First-principles data

[r2SCAN+D4] 1T-NbTe2, NM calculation: D_calc = 7.01 g/cc, total DOS at the Fermi energy = 0.663 per eV per atom [measured: NbTe2 (hexagonal): density 7.6 g/cm³ (298 K)]